Calculated properties

Task: estimate the DFT (r2SCAN) result for Sr6InAl2 (Immm).
Answer: Al–Al nearest-neighbor distance 2.58 Å, NN Sr–Al separation 3.37 Å and NN Sr–In separation 3.61 Å

Q: What does DFT (r2SCAN) give for TlSr2ScO5 (Ima2)?
A: The NN Sc–O separation is 2.05 Å, the NN Tl–O separation is 2.09 Å and the NN Sr–O separation is 2.51 Å.

Q: What does DFT (r2SCAN) give for CaRuPtSi2 (I-4m2)?
A: The NN Pt–Si separation is 2.40 Å, the NN Ru–Si separation is 2.40 Å and the NN Ca–Si separation is 3.16 Å.

Task: estimate the r²SCAN+rVV10 result for Fr2RuBr6 (Fm-3m).
Answer: NN Ru–Br separation 2.50 Å and NN Fr–Br separation 3.79 Å

Q: What does DFT (r2SCAN) give for Ba2AuZn4Al3 (P-4m2)?
A: The NN Zn–Al separation is 2.64 Å, the NN Au–Zn separation is 2.66 Å and the NN Ba–Zn separation is 3.50 Å.

Task: estimate the r²SCAN+rVV10 result for K2PuCl4F2 (C2/m).
Answer: NN Pu–F separation 2.09 Å, NN Pu–Cl separation 2.63 Å and NN K–F separation 2.69 Å

Q: What does DFT (r2SCAN) give for Sc3Zn2Ga4 (C2/m)?
A: The NN Zn–Ga separation is 2.45 Å, the NN Sc–Zn separation is 2.94 Å and the NN Sc–Ga separation is 2.95 Å.

Q: What does DFT (r2SCAN) give for Mn3Pd3Au2 (Pmmm)?
A: The NN Mn–Pd separation is 2.70 Å, the NN Mn–Au separation is 2.74 Å and the NN Pd–Au separation is 2.78 Å.